{"compound": "BaSrMg4Ag6", "space_group": "P6/mmm, No. 191", "system": "+4.5% (10-10) biaxial strain", "method": "r2SCAN meta-GGA", "remark": "doubtful", "energy relative to the unstrained cell [meV/atom]": 25.42}
{"compound": "wurtzite magnesium selenide", "system": "-0.75% (11-20) biaxial strain", "method": "r2SCAN meta-GGA", "energy relative to the unstrained cell [meV/atom]": 0.651, "mean in-plane stress, positive in tension [GPa]": -0.523}
{"compound": "ZnInF6", "space_group": "R-3, No. 148", "system": "under +1.8% shear between [0001] and [1-100]", "method": "PET-MAD-S 1.6 (machine-learned potential)", "energy relative to the unstrained cell [meV/atom]": 0.553, "shear stress [GPa]": 0.718}
{"compound": "Ga2AlBP4", "space_group": "P3m1", "system": "-1.5% biaxial strain in the (10-10) plane", "method": "PET-MAD-S 1.6 (machine-learned potential)", "energy relative to the unstrained cell [meV/atom]": 5.448, "mean in-plane stress, positive in tension [GPa]": -3.320}
{"compound": "KB3S5", "space_group": "P1, No. 1", "system": "ε_[010] = -1.2%, uniaxial", "method": "r2SCAN meta-GGA", "energy relative to the unstrained cell [meV/atom]": 1.702, "uniaxial stress, positive in tension [GPa]": -1.730}
{"compound": "AsOF", "space_group": "Pna21", "system": "+3% uniaxial strain along [001]", "method": "rVV10", "remark": "doubtful: it relaxed to a cell whose proportions differ from the given one's by over 8%", "energy relative to the unstrained cell [meV/atom]": 0.603, "uniaxial stress, positive in tension [GPa]": 0.404}
{"compound": "BaCu2O2", "space_group": "I41/amd, No. 141", "system": "under +4.5% shear between [100] and [001]", "method": "r2SCAN meta-GGA", "energy relative to the unstrained cell [meV/atom]": 1.944, "shear stress [GPa]": 0.845}
{"compound": "Mg3ZnO4", "space_group": "P-6m2, No. 187", "system": "+0.75% (0001) biaxial strain", "method": "LAK", "energy relative to the unstrained cell [meV/atom]": 0.872, "mean in-plane stress, positive in tension [GPa]": 1.885}
{"compound": "CaCu2SiS4", "space_group": "I-42m, No. 121", "system": "ε_[100] = +0.8%, uniaxial", "method": "SevenNet-l3i5 (machine-learned potential)", "energy relative to the unstrained cell [meV/atom]": 0.142, "uniaxial stress, positive in tension [GPa]": 0.299}
{"compound": "RbO2Cl", "space_group": "Cmcm", "system": "+1.8% shear strain between [001] and [100]", "method": "r2SCAN meta-GGA", "energy relative to the unstrained cell [meV/atom]": 0.115, "shear stress [GPa]": 0.099}
{"compound": "NaAgYInI6", "space_group": "R3", "system": "+2% biaxial strain in the (0001) plane", "method": "PET-MAD-S 1.6 (machine-learned potential)", "energy relative to the unstrained cell [meV/atom]": 2.367, "mean in-plane stress, positive in tension [GPa]": 0.475}
{"compound": "Rb2SeCl4IBr", "space_group": "I4mm, No. 107", "system": "+2.4% (110) biaxial strain, out-of-plane dimension fixed", "method": "r2SCAN meta-GGA", "energy relative to the unstrained cell [meV/atom]": 3.142, "mean in-plane stress, positive in tension [GPa]": 0.606}
{"compound": "Pt3RhCu2Al6", "space_group": "I4mm, No. 107", "system": "+2% (001) biaxial strain, out-of-plane dimension fixed", "method": "PET-OMat-S (machine-learned potential)", "energy relative to the unstrained cell [meV/atom]": 10.71, "mean in-plane stress, positive in tension [GPa]": 5.786}
{"compound": "InAl2P2As", "space_group": "I-4m2", "system": "-1.2% uniaxial strain along [110]", "method": "r2SCAN meta-GGA", "energy relative to the unstrained cell [meV/atom]": 0.799, "uniaxial stress, positive in tension [GPa]": -0.911}
{"compound": "indium nitride", "space_group": "F-43m, No. 216", "system": "+0.8% (001) biaxial strain", "method": "r2SCAN meta-GGA", "energy relative to the unstrained cell [meV/atom]": 0.708, "mean in-plane stress, positive in tension [GPa]": 1.040}
{"compound": "silver fluoride", "space_group": "P63/mmc, No. 194", "system": "-2.4% (0001) biaxial strain", "method": "PET-OMat-S (machine-learned potential)", "energy relative to the unstrained cell [meV/atom]": 1.771, "mean in-plane stress, positive in tension [GPa]": -0.825}
{"compound": "Cu2InGaS4", "space_group": "I-4", "system": "+1.5% uniaxial strain along [110], other dimensions held", "method": "DFT (PBEsol)", "energy relative to the unstrained cell [meV/atom]": 1.761, "uniaxial stress, positive in tension [GPa]": 1.915}
{"compound": "BeZnTe2", "space_group": "R3m, No. 160", "system": "-1.2% (0001) biaxial strain", "method": "mBEEF", "energy relative to the unstrained cell [meV/atom]": 2.508, "mean in-plane stress, positive in tension [GPa]": -1.558}
{"compound": "CaC2-type barium peroxide", "system": "under +3% shear between [001] and [110]", "method": "MACE-MPA-0 (machine-learned potential)", "energy relative to the unstrained cell [meV/atom]": 1.569, "shear stress [GPa]": 0.962}
{"compound": "cubic magnesium silicide", "system": "+1% (111) biaxial strain", "method": "r2SCAN meta-GGA", "energy relative to the unstrained cell [meV/atom]": 1.826, "mean in-plane stress, positive in tension [GPa]": 1.362}
{"compound": "TaW5", "space_group": "Cmmm, No. 65", "system": "[001] axis strained by -3.6%, remaining dimensions unchanged", "method": "SevenNet-l3i5 (machine-learned potential)", "energy relative to the unstrained cell [meV/atom]": 29.69, "uniaxial stress, positive in tension [GPa]": -16.88}
{"compound": "Pb4SSe2Te", "space_group": "P4/mmm, No. 123", "system": "+0.5% (001) biaxial strain", "method": "PET-MAD-S 1.6 (machine-learned potential)", "energy relative to the unstrained cell [meV/atom]": 0.556, "mean in-plane stress, positive in tension [GPa]": 0.579}
{"compound": "Fr6H2BrCl3", "space_group": "Cm, No. 8", "system": "+3% (100) biaxial strain", "method": "r2SCAN+SOC", "energy relative to the unstrained cell [meV/atom]": 2.909, "mean in-plane stress, positive in tension [GPa]": 0.351}
{"compound": "ZrRh2Li", "space_group": "P4/mmm, No. 123", "system": "under +1.2% shear between [110] and [001]", "method": "MACE-MPA-0 (machine-learned potential)", "energy relative to the unstrained cell [meV/atom]": 0.485, "shear stress [GPa]": 0.839}
{"compound": "K2HfTeO6", "space_group": "Fm-3m, No. 225", "system": "ε_[001] = -2.4%, uniaxial", "method": "SevenNet-l3i5 (machine-learned potential)", "energy relative to the unstrained cell [meV/atom]": 8.245, "uniaxial stress, positive in tension [GPa]": -8.687}
{"compound": "Zn4SSeTe2", "space_group": "Cm, No. 8", "system": "ε_[010] = +1.5%, uniaxial", "method": "PET-OMat-S (machine-learned potential)", "energy relative to the unstrained cell [meV/atom]": 1.099, "uniaxial stress, positive in tension [GPa]": 0.923}
{"compound": "zinc-blende SiGe", "space_group": "F-43m", "system": "+1.5% uniaxial strain along [110]", "method": "WC", "energy relative to the unstrained cell [meV/atom]": 2.102, "uniaxial stress, positive in tension [GPa]": 2.074}
{"compound": "delafossite PdCoO2", "space_group": "R-3m, No. 166", "system": "+2.4% (0001) biaxial strain", "method": "PET-MAD-S 1.6 (machine-learned potential)", "energy relative to the unstrained cell [meV/atom]": 15.64, "mean in-plane stress, positive in tension [GPa]": 9.753}
{"compound": "wurtzite zinc sulfide", "space_group": "P63mc, No. 186", "system": "+2% (10-10) biaxial strain, out-of-plane dimension fixed", "method": "DFT (PBEsol)", "energy relative to the unstrained cell [meV/atom]": 7.844, "mean in-plane stress, positive in tension [GPa]": 3.390}
{"compound": "magnesium germanium phosphide", "space_group": "P-4m2, No. 115", "system": "ε_[100] = -0.5%, uniaxial", "method": "DFT (PBEsol)", "energy relative to the unstrained cell [meV/atom]": 0.184, "uniaxial stress, positive in tension [GPa]": -0.530}
{"compound": "PdIn2", "space_group": "I4/mcm, No. 140", "system": "+1.6% (100) biaxial strain", "method": "r2SCAN meta-GGA", "remark": "doubtful", "energy relative to the unstrained cell [meV/atom]": 3.420}
{"compound": "zinc-blende beryllium sulfide", "system": "-1.5% (001) biaxial strain", "method": "MS-PBEl", "energy relative to the unstrained cell [meV/atom]": 3.878, "mean in-plane stress, positive in tension [GPa]": -2.819}